Calculated properties

Compound & Space group & Theory & Compression modulus [GPa] \\
\hline
YPtSb & F-43m & DFT (PBEsol) & 110 \\